Computed values

| Crystal | Symmetry | Case | Theory | Remark | Result |
|---|---|---|---|---|---|
| rhombohedral PdAu(11-20) surface | R-3m | 10.1 Å thin film | GGA-PBEsol | doubtful | density of states within about 0.2 eV of the Fermi energy 0.833 states/eV per atom |
| orthorhombic TiNbAl4 | Amm2 | - | GGA-PBE | - | density of states within about 0.2 eV of the Fermi energy 0.635 states/eV per atom |
| Ni2GaSb | Pmn21 | (100) surface, 5.5 Å film | GGA-PBEsol | - | density of states within about 0.2 eV of the Fermi energy 0.649 states/eV per atom |
| tetragonal CoNiAl2 | P4/mmm | - | LDA | - | density of states within about 0.2 eV of the Fermi energy 0.641 states/eV per atom; mean Fermi speed 3.599 10⁵ m/s; degree of spin polarisation around E_F 5.41 %; maximum spin magnetic moment on a single atom 0.231 Bohr magnetons |
| orthorhombic Ta2VSi6 | C222 | - | GGA-PBEsol | - | density of states within about 0.2 eV of the Fermi energy 0.418 states/eV per atom |
| ScHf3 | - | (0001) surface slab, around 10 angstroms thick, outermost hafnium swapped out for cadmium | GGA-PBE | - | density of states within about 0.2 eV of the Fermi energy 0.982 states/eV per atom |
| cubic NiAg3 | Pm-3m | - | GGA-PBE | doubtful | density of states within about 0.2 eV of the Fermi energy 0.564 states/eV per atom |
| tetragonal LaMnFeGe2(100) surface | I-4m2 | 8.2 Å thin film | GGA-PBE | - | density of states within about 0.2 eV of the Fermi energy 0.746 states/eV per atom; degree of spin polarisation around E_F -28.16 %; maximum spin magnetic moment on a single atom 2.774 Bohr magnetons |
| PtAuSn8 | C222 | (100) surface, 12.9 Å film | WC | doubtful: the cells may differ in a second way, such as a distortion that only some of them made, so their differences needn't come from the stated change | density of states within about 0.2 eV of the Fermi energy 0.452 states/eV per atom |
| TiTaRu2 | P4/mmm | (110) surface, 6.5 Å film | LDA | doubtful | density of states within about 0.2 eV of the Fermi energy 0.794 states/eV per atom |
| orthorhombic YAlGe(010) surface | Cmcm | 20.6 Å thin film | GGA-PBE | doubtful | density of states within about 0.2 eV of the Fermi energy 0.354 states/eV per atom |
| orthorhombic CoNiB(010) surface | Ima2 | 7.5 Å thin film | GGA-PBE | - | density of states within about 0.2 eV of the Fermi energy 0.977 states/eV per atom; degree of spin polarisation around E_F -31.48 %; maximum spin magnetic moment on a single atom 1.398 Bohr magnetons |
| trigonal MnPdTe2(10-10) surface | P-3m1 | 14.3 Å thin film | LDA | - | density of states within about 0.2 eV of the Fermi energy 0.606 states/eV per atom; degree of spin polarisation around E_F -1.67 %; maximum spin magnetic moment on a single atom 3.581 Bohr magnetons |
| orthorhombic VSn2(010) surface | Fddd | 9.5 Å thin film | GGA-PBE | - | density of states within about 0.2 eV of the Fermi energy 0.798 states/eV per atom |
| rock-salt HfN | Fm-3m | - | GGA-PBE | - | density of states within about 0.2 eV of the Fermi energy 0.312 states/eV per atom; mean Fermi speed 10.64 10⁵ m/s |
| orthorhombic GeSi2C2Sn(100) surface | Imm2 | 9.3 Å thin film | GGA-PBEsol | - | density of states within about 0.2 eV of the Fermi energy 0.238 states/eV per atom |